A complex of a substitutional N dopant and a substitutional Si dopant in diamond-cubic germanium (at the measured lattice, charge 0, spin 1/2, about Cs symmetry, nucleus: Ge with 4 Ge at 2.44 to 2.45 Å, 2.44 Å from the atom with the most spin) was studied in r2SCAN on HSE06 geometries (remark: the isotropic part lacks core polarization), where its isotropic ⁷³Ge hyperfine coupling a equals -5.39 MHz and its axial ⁷³Ge hyperfine coupling b (A∥ = a + 2b) equals -1.70 MHz.